Computed values

Within ωB97M-V/SMD//B3LYP-D4, the intermediate in the aqueous oxidation of the Si-Ge bond of Si(OSiH3)3-GeH3 (a cluster model of SiGe under its native oxide) by H2O2 (3 further explicit waters, etchant at 1 mol/L, multistep oxidation; at this point: adduct) is found to have a Si–Ge(leaving group) Wiberg bond index of 0.77, an IAO net charge q(Si) of the central atom of 1.56 e and an IAO charge on the leaving Ge of 0.09 e.